First-principles data

At the rev-vdW-DF2 level, Ta(CH₃OH)(CH₃O)₃(NH₂) adsorbed on the N termination of epsilon-TaN(101̄1) shows a Ta–N bond length in the adsorbate of 2.18 angstrom.